Calculated properties

NaCl-type AlN with 37.5% Mg and 12.5% Mo substitution on the cation sublattice, 0 GPa, Al$_{24}$Mg$_{18}$Mo$_{6}$N$_{48}$ quasirandom supercell, single configuration; r²SCAN+rVV10 (remark: not checked against measurements); lattice constant a 4.194 Å
bare Nb(110), etch step NF3(g) → 3 F (each on 3 Nb) + N (on 3 Nb) (NF3 breaking its N-F bond), 1.23 nm² cell; rev-vdW-DF2//r²SCAN+rVV10 (remark: not checked against measurements); adsorption energy before reaction (negative if bound) -0.25 eV; reaction energy (from the separated reactants to the product) -14.23 eV
N vacancy in the near-interface region of SiO$_{2}$ on polar-face GaN, 5.9 Å into the GaN from interface 2, the N face, (000-1), of GaN against SiO2, at a site bonded to 4 Ga, Fermi level at the VBM of GaN, against N2 molecules; HISS (remark: one site in one model; not converged with the cell's size; not checked against measurements); formation energy (charge +3) -0.61 eV
Si(110), with one H on each top Si atom, surface Si atom (bonded to 3 Si, and to Cl of the adsorbate; 2.1 Å below the adsorbate-free surface's top heavy atom) beside reacted ClF3 (split into Cl (on Si) and 3 × F (on Si)), coverage 0.80 per nm²; r²SCAN ΔSCF on r²SCAN+rVV10 geometries (remark: other products may be lower); core-level Si 2p3/2 binding energy (from the vacuum level of the adsorbate-free surface, calibrated to one measured line) 104.72 eV; core-level Si 2p3/2 binding-energy shift (relative to the substrate's own line) 0.83 eV; initial-state part of the Si 2p3/2 shift (relative to the substrate's own line) 0.63 eV; final-state (screening) part of the Si 2p3/2 shift (relative to the substrate's own line) 0.20 eV
perovskite SrHfO$_{3}$ with 1 Bi_Sr and 1 Li_Sr substitutions in 8 formula units, lowest-energy configuration found, zero stress, space group Pm, pseudocubic axes with a ≤ b ≤ c; GGA-PBEsol (remark: the same calculation in PBEsol on the r2SCAN+rVV10 structure missed its lab check); optical permittivity along a 4.61; optical permittivity along b 4.56; optical permittivity along c 4.59
amorphous Ga2O3, O atom (bonded to 3 Ga; 2.74 Å from the defect) at interstitial H (charge -1; as H on metal; nearest metals Ga at 1.7 Å, Ga at 1.9 Å, Ga at 2.8 Å, Ga at 3.2 Å and Ga at 3.3 Å); HSE06 on r²SCAN geometries (remark: such values missed their lab check; a learned potential made the glass; usually not the lowest form at this charge); quadrupole coupling C_Q of ¹⁷O 6.75 MHz
interstitial F in amorphous Ga-Zn-O with an Ga/Zn atomic ratio of 1/2, site where it relaxes to a fluoride ion in the -1 charge state, d(F–Zn) = 2.00, 2.15, 2.24 Å, E$_{F}$ = E$_{C}$, μ_F = ½E(F$_{2}$); HISS (remark: a learned potential made the glass; not checked against measurements; one site in one model); formation energy (charge -1) -4.57 eV
CH$_{2}$CN adsorbate on a Ni/Si-terminated NiSi(010) slab (bulk axes b < a < c); optB88-vdW//rev-vdW-DF2 (remark: the same calculation in rev-vdW-DF2 missed its lab check); formation energy (against CH4(g), NH3(g) and H2(g)) 2.20 eV
amorphous In-Ga-Zn oxide (In:Ga:Zn = 5:1:3), Zn atom (bonded to 5 O; to 4 O without the defect; 1.55 Å from the defect) at an O vacancy with one H 3.7 Å away (charge +1; as H on metal; the missing O was bonded to 3 In and 1 Zn; the metals nearest to the vacant site are Zn at 1.6 Å, In at 2.1 Å, In at 2.6 Å, Zn at 3.0 Å and In at 3.0 Å); HSE06 on r²SCAN geometries (remark: such values missed their lab check; a learned potential made the glass; the sign means little, as η is near 1); quadrupole coupling C_Q of ⁶⁷Zn -6.9 MHz
SiO$_{2}$(101) (α-cristobalite, 4.9 single silanols/nm²), reaction O-SiH2(NEt2)* + H2O → O-SiH(NEt2)(OH)* + H2 (co-reactant's ligand exchange; following O-H* + SiH2(NEt2)2 → O-SiH2(NEt2)* + HNEt2; the grafted Si is bonded to one O of the surface), slab area 1.63 nm² per cell; r²SCAN+rVV10; zero-point correction to the activation barrier (from the adsorbed state) -0.11 eV; zero-point correction to the transition-state energy (relative to the separated reactants) 0.00 eV; zero-point correction to the adsorption energy before reaction 0.11 eV; zero-point correction to the reaction energy (from the separated reactants to the separated products) -0.13 eV
monoclinic HfO$_{2}$, Ta–H defect pair (Ta$_{\mathrm{Hf}}$–H$_{\mathrm{i}}$), net charge 0 e; r2SCAN meta-GGA (remark: such values missed their lab check); initial-state O 1s binding-energy shift from the perfect crystal (one atom 1.9 Å from the defect's centre, the lower in value of 2 sorts there) 0.10 eV; initial-state O 1s binding-energy shift from the perfect crystal (one atom 1.9 Å from the defect's centre, the higher in value of 2 sorts there) 0.26 eV; initial-state O 1s binding-energy shift from the perfect crystal (one atom 2.0 Å from the defect's centre) 0.46 eV; initial-state O 1s binding-energy shift from the perfect crystal (one atom 2.1 Å from the defect's centre) 0.06 eV; initial-state O 1s binding-energy shift from the perfect crystal (one atom 2.8 Å from the defect's centre) 0.07 eV; initial-state O 1s binding-energy shift from the perfect crystal (one atom 2.9 Å from the defect's centre) 0.02 eV
Si-N bond-breaking reaction in wet etching of silicon nitride by aqueous H$_{3}$PO$_{4}$ plus H$_{3}$O⁺ (cluster model Si(NH$_{2}$)$_{2}$(OH)-NH$_{2}$), associative reaction path, 1 M etchant as a preformed complex, 3 added explicit waters; r²SCAN-D4/SMD//B3LYP-D4 (remark: this method missed its lab check; ωB97M-V's Si-N barriers are far below those from measured etch rates); Gibbs energy barrier at 25 °C (largest rise from the reactants or any minimum reached first) 42.5 kJ/mol; log10 of the Eyring rate per bond in s⁻¹ (25 °C, 1 mol/L of preassociated etchant) 5.3
a-InGaO (In:Ga = 1:2), Ga atom (neighbours O at 1.81, 1.84, 1.86 and 1.90 Å; nearest metal In at 2.93 Å; 1.99 Å from the defect) at an O vacancy (charge +2; the missing O was bonded to 1 In and 2 Ga; nearest metals Ga at 1.7 Å, Ga at 2.0 Å, In at 2.5 Å, Ga at 3.0 Å and Ga at 3.0 Å); HSE06 on r²SCAN geometries (remark: such values missed their lab check; a learned potential made the glass); quadrupole coupling C_Q of ⁷¹Ga -14.8 MHz; field-gradient asymmetry η 0.63
Al7BN8 [Cm], Er on Al's site, an ordered alloy, on the 4b site with 4 N neighbours at a mean 1.90 Å, with the pure elements as reservoirs; r²SCAN with HSE06 band edges (remark: not converged with the cell's size; the guest's 4f shell is frozen; not checked against measurements); formation energy with Fermi level in mid gap 1.08 eV; most stable charge with Fermi level in mid gap 0.00 e
amorphous In-Zn oxide (In:Zn = 5:1), O atom (bonded to 4 In; 3.91 Å from the defect) at interstitial H (charge -1; as a hydroxyl; nearest metals In at 2.5 Å, In at 2.5 Å, In at 2.6 Å, In at 2.9 Å and In at 2.9 Å); LAK on r²SCAN geometries (remark: such values missed their lab check; a learned potential made the glass; the structure isn't a minimum in HSE06; it may ionize in a larger cell; metals trap two of the electrons, and in HSE06 such forms are almost never as stable as charge +1; includes a lasting rearrangement of the glass); quadrupole coupling C_Q of ¹⁷O 2.26 MHz
the reaction SiI3OCH(CH3)2* → CH3CH(CH3)O* + SiI3* on Si/Ti-terminated Ti5Si3(0001); r²SCAN+rVV10//rev-vdW-DF2 (remark: not checked against measurements; run without spin, with rev-vdW-DF2's change with spin added; the program warned about an electronic state; an adsorbate has partly split); reaction energy (each species adsorbed separately) -2.23 eV
F⁻-induced Si-Ge bond rupture with NH$_{4}$⁺ present in the SiH(GeH$_{3}$)$_{2}$-GeH$_{3}$ cluster model of SiGe in aqueous media, associative reaction path, 1 M etchant as a preformed complex, 3 added explicit waters; PBE0-D3(BJ)/SMD//B3LYP-D4 (remark: this method missed its lab check; no saddle was found, so a constrained structure stands in for it); Gibbs energy of the second transition state relative to the separated reactants (Si-Ge breaks, 25 °C) 99.1 kJ/mol
O vacancy in the near-interface region of SiO$_{2}$ on polar-face Al$_{0.25}$Ga$_{0.75}$N, 3.0 Å into the amorphous SiO2 from interface 1, the metal face, (0001), of Al0.25Ga0.75N against SiO2, total charge 0, reaction: Si-Si + H2O → Si-OH + H-Si; HISS (remark: one path at one site in one model; may include a change elsewhere in the stack; more than one step, with one saddle converged; not checked against measurements); reverse barrier 3.01 eV
reaction Rh(EtCp)(chd)(g) + 9/2 CH3OH(g) → Rh(s) + 13/2 C2H4(g) + 9/2 HCHO(g), chd: 1,3-cyclohexadiene; r²SCAN+rVV10//rev-vdW-DF2 (remark: this method missed its lab check, putting depositions too far uphill); electronic reaction energy 7.60 eV; reaction free energy with each gas at 1 bar (200 °C) 2.44 eV; reaction free energy with each gas at 1 bar (300 °C) 1.54 eV; reaction free energy with each gas at 1 bar (400 °C) 0.64 eV
MoN [Pnma], interstitial F, most stable site, F next to 3 Mo and 4 N, host N displaced off the lattice sites; r2SCAN meta-GGA (remark: rough, from a coarse k-mesh); relaxation volume 14.2 Å³
β-Si$_{3}$N$_{4}$(0001) slab with 6.0 NH$_{2}$ and 6.0 NH surface sites per nm², reaction N-H* + SiH3Me → N-SiH2Me* + H2 (first ligand exchange), slab area 1.50 nm² per cell; HSE06-D3(BJ)//r²SCAN+rVV10 with a ωB97M-V cluster correction (remark: not checked against measurements); adsorption energy before reaction (negative if bound) -0.33 eV; reaction energy (from the separated reactants to the separated products) -0.75 eV; reaction energy (from the separated reactants to the adsorbed products, before desorption) -0.78 eV; desorption energy of the gaseous product 0.03 eV
HfZrO$_{4}$ [Pc], Ta dopant on a Hf site (TaHf), total magnetic moment 0 μB for q = -3 and 1 μB for q = -4; DD-r²SCAN (remark: such values missed their lab check); relaxation energy (charge -3, from the geometry of charge -4) 1.23 eV; Huang Rhys factor (charge -3, from the geometry of charge -4) 58; effective phonon energy (charge -3, along the -3/-4 configuration coordinate) 17 meV; effective phonon energy (charge -4, along the -3/-4 configuration coordinate) 14 meV
a-InGaO (In:Ga = 2:1), O atom (bonded to 3 In and 1 Ga; 2.80 Å from the defect) at an O vacancy (charge 0; the missing O was bonded to 2 In and 1 Ga; nearest metals Ga at 1.7 Å, In at 1.9 Å, In at 2.4 Å, In at 3.0 Å and Ga at 3.1 Å); HSE06 on r²SCAN geometries (remark: such values missed their lab check; a learned potential made the glass); quadrupole coupling C_Q of ¹⁷O 3.28 MHz
tetragonal BaTiO$_{3}$ [P4mm], Gd dopant on a Ti site (GdTi); r²SCAN with HSE06 band edges + a polaron self-interaction correction (remark: the perfect host is probably unstable at 0 K; a charge may not be stable; the host's gap is unsure; the carriers probably lie mostly on the host's atoms; this method missed its lab check; 4f levels left out); transition level above valence band (0/-1) 0.35 eV; transition level below conduction band (0/-1) 2.95 eV
amorphous 1:3:6 indium-gallium-zinc oxide, Zn atom (neighbours O at 1.98, 1.99, 2.07 and 2.30 Å; H at 1.65 Å; nearest metal Zn at 2.61 Å; 1.65 Å from the defect) at interstitial H (charge -1; as H on metal; nearest metals Zn at 1.7 Å, Zn at 1.7 Å, Ga at 2.9 Å, Zn at 3.1 Å and Ga at 3.4 Å); r2SCAN meta-GGA (remark: not checked against measurements; a learned potential made the glass; usually not the lowest form at this charge; without the cell's charged background, about 0.2 eV higher per unit of positive charge; with the core hole its sign may differ); initial-state Zn 1s binding-energy shift (relative to its element's mean in the defect-free film) 0.10 eV; initial-state Zn 1s binding-energy shift (relative to the same atom without the defect) -0.07 eV
TiN [Fm$\bar{3}$m], ordered alloy with Hf substituting for 1 of 8 Ti atoms, neutral Ti7HfN8 cell of symmetry Fm-3m, in tension along [100], other stresses relaxed; r2SCAN meta-GGA; true tensile stress (at 1% tensile strain) 5.18 GPa; true tensile stress (at 2.5% tensile strain) 11.9 GPa; true tensile stress (at 5% tensile strain) 21.0 GPa; true tensile stress (at 7.5% tensile strain) 27.4 GPa; true tensile stress (at 10% tensile strain) 31.4 GPa; true tensile stress (at 12.5% tensile strain) 33.0 GPa
AlN(10$\bar{1}$0) with all top-layer Al and N atoms singly terminated by OH and H, respectively, etch step *NH + HCl(g) → Cl (held as an anion, near the surface but with no covalent bond to it) + *NH-H (HCl splitting its H-Cl bond), supercell cross-section 0.93 nm²; r²SCAN+rVV10 (remark: not checked against measurements; other bonds change too; the surface is metastable, as it has a lower form); reaction energy (from the separated reactants to the product) -0.82 eV
O vacancy with added N near the amorphous Al$_{2}$O$_{3}$/amorphous InGaZnO$_{4}$ interface, 1.2 Å into the a-Al$_{2}$O$_{3}$ from interface 1; HSE06 hybrid DFT (remark: one site in one model; the passivant doesn't stay bonded at the defect; its depth differs with its charge; this method missed its lab check); isotropic N-14 hyperfine coupling of the atom with the most spin (charge state +4) 17.6 MHz
amorphous GeSe2, reaction Ge-Se + H2 → Ge-H + H-Se of one molecule with one Ge-Se bond, at one 2.36 Å bond picked as typical, with the attacked Ge bonded to 4 Se, and the leaving Se to 2 Ge at an angle of 102° to the bond, in the product; r²SCAN+rVV10 (remark: a learned potential made the glass); Bader charge of the attacked Ge 1.08 e; Bader charge of the leaving Se -0.19 e; Bader charge of the molecule's attacking H -0.26 e; Bader charge of the transferred H -0.03 e
Ni [Fm$\bar{3}$m], [011] step on the (100) surface, non-reconstructed (11 $\bar{1}$ 1) vicinal slab, 1 ML step height, 13.5 Å terrace width; RPBE on rescaled PBEsol geometries (remark: the same calculation in r2SCAN+rVV10 missed its lab check); step formation energy per period 161 meV; step formation energy per length 64.0 meV/Å
shorted capacitor of polar (Pca21) Hf0.5Zr0.5O2 (001) on Ti-ended TiN(111) and under Au(111), 8 cation planes thick, ordered alloy, rock-salt TiN and fcc Au strained to fit the film, abrupt single-domain model, polarization counted from cubic fluorite, polarized toward the top interface; r²SCAN+rVV10 (remark: not checked against measurements; an electrode reconstructed); out-of-plane electric field in the film (negative if it opposes the polarization) 12.6 MV/cm
aqueous conversion of [Ni(C3H4N2)3(H2O)3]²⁺ (octahedral, triplet, ligand bound by 3 ring N, protonated at ring N ×3) to [Ni(C3H4N2)3(H2O)2]²⁺ (square pyramidal, triplet, ligand bound by 3 ring N, protonated at ring N ×3), balanced by liquid water; ligand, in any protonation state: imidazole; PBE0-D3(BJ)/SMD//B3LYP-D4 with no outer waters (remark: not checked against measurements); standard Gibbs energy change at 25 °C 8.8 kJ/mol